Formula  Symmetry  System  Method  Remark  Formation energy from the elements [eV per atom]
hexagonal Ni7CoIn4 intermetallic  P-6m2, No. 187  -  MACE-MPA-0 (machine-learned potential)  -  0.0
orthorhombic magnesium silver zinc telluride MgAgZn2Te4  Ama2, No. 40  -  vdW-DF-cx  doubtful: it includes the strain energy of another functional's geometry  -0.3
tetragonal MgY2Pd3 intermetallic  P4/mmm, No. 123  -  OFR2  -  -0.8
triclinic hafnium zirconium chromium carbide HfZr2CrC4  P-1, No. 2  atomic ordering with P-1 symmetry  GGA-PBEsol  -  -0.6